Computed values

Task: estimate the SevenNet-0 (machine-learned potential) result for Ni$_{3}$Cu [I4/mmm].
Answer: formation enthalpy 0.02 eV per atom